Calculated properties

formula, system, theory, remark, "energy of the substituted film plus released H2O minus that of the bare film plus consumed NH3, per 3 O replaced by 2 N [eV]"
unsupported 6-cation-layer HfO2 (100) slab cleaved from the antipolar Pbca phase, "indexed on a 10.0 × 5.2 × 5.0 Å cell, with 1 × (3 O replaced by 2 N) on each face per 26 Å² cell", r2SCAN on r2SCAN+rVV10 geometries, not checked against measurements; the bare film is only metastable, 5.070